First-principles data

* ordered ZnS0.5Se0.5 [P3m1, #156]: PBE mean atomic volume 21.9 A^3/atom
* O4 Sr3 Zn1 [Pm-3m, #221]: PBEsol calculated band-gap energy 0.00 eV